First-principles data

PBEsol gives PbGeSi16C2 (#8) a mean separation ⟨d⟩ between lead and its 4 closest neighbors of 2.573 angstrom.